{"formula": "amorphous InGaZnO4", "case": "Zn atom (bonded to 4 O; to 3 O without the defect; 3.12 Å from the defect) at interstitial H (charge -1; as a hydroxyl; nearest metals Ga at 2.4 Å, In at 2.5 Å, In at 2.7 Å, In at 2.9 Å and In at 3.1 Å)", "xc": "r2SCAN meta-GGA", "remark": "such values missed their lab check; a learned potential made the glass; metals trap two of the electrons, and in HSE06 such forms are almost never as stable as charge +1; includes a lasting rearrangement of the glass", "zinc-67 quadrupolar coupling C_Q [MHz]": 18.9, "quadrupole asymmetry parameter η": 0.80}